Computed values

According to HSE, neutral P(Ga) (site 3 of 7) in Ga7AlP7As (space group Cm) (32-atom cell, from the pure elements) (remark: doubtful: it includes the strain energy of another functional's geometry) has an E_form of 3.31 eV.
At the HSE level, neutral Na(Ga) in NaIn2GaI4 (space group P2/m) (32-atom cell, from the pure elements) (remark: doubtful: it includes the strain energy of another functional's geometry) shows an E_form of -2.06 eV.
According to HSEsol, SnP2O6F2 (space group P-3) has a CBM effective mass of 0.73 mₑ.
At the GGA-PBEsol level, the (110) surface of Ba4GaO (space group Pmn21) (12.4 Å film) shows a surface formation energy of 0.43 J/m2.